Hf5TiS6 (P-62m, #189) / SCAN (remark: doubtful: it includes the strain energy of another functional's geometry) / mixing energy relative to TiS and HfS in the P-6m2 structure 4.084 meV per atom